{"formula": "lutetium tetraboride", "sg": "No. 127", "xc": "phonons alone in r²SCAN, at 300 K", "electron MFP at 300 K from r²SCAN [nm]": 15.3}
{"formula": "pyrite-type palladium diarsenide", "xc": "phonons alone in r²SCAN, at 300 K", "electron MFP at 300 K from r²SCAN [nm]": 36.9}
{"formula": "lead platinum rhodium oxide PbPt4Rh3O8", "sg": "No. 166", "xc": "phonons alone in r²SCAN, at 300 K", "electron MFP at 300 K from r²SCAN [nm]": 4.7}
{"formula": "Zr4BeB3N2", "sg": "No. 160", "xc": "phonons alone in r²SCAN, at 300 K", "electron MFP at 300 K from r²SCAN [nm]": 7.2}
{"formula": "intermetallic Pd3Au2Cd", "sg": "No. 12", "xc": "phonons alone in r²SCAN, at 300 K", "electron MFP at 300 K from r²SCAN [nm]": 44.8}
{"formula": "calcium lutetium aluminum silicide CaLuAlSi2", "sg": "No. 62", "xc": "phonons alone in r²SCAN, at 300 K", "electron MFP at 300 K from r²SCAN [nm]": 13.3}
{"formula": "intermetallic HfNbBi2", "sg": "No. 129", "xc": "phonons alone in r²SCAN, at 300 K", "electron MFP at 300 K from r²SCAN [nm]": 18.1}
{"formula": "orthorhombic PdSn", "xc": "phonons alone in r²SCAN, at 300 K", "electron MFP at 300 K from r²SCAN [nm]": 14.8}
{"formula": "lithium zinc germanide LiZnGe", "sg": "No. 187", "xc": "phonons alone in r²SCAN, at 300 K", "electron MFP at 300 K from r²SCAN [nm]": 14.5}
{"formula": "dysprosium magnesium aluminum boride Dy4MgAl3B16", "sg": "No. 25", "xc": "phonons alone in r²SCAN, at 300 K", "electron MFP at 300 K from r²SCAN [nm]": 21.1}
{"formula": "intermetallic SmPd5Au4", "sg": "No. 65", "xc": "phonons alone in r²SCAN, at 300 K", "electron MFP at 300 K from r²SCAN [nm]": 24.1}
{"formula": "calcium yttrium magnesium silicide CaYMgSi2", "sg": "No. 62", "xc": "phonons alone in r²SCAN, at 300 K", "electron MFP at 300 K from r²SCAN [nm]": 6.9}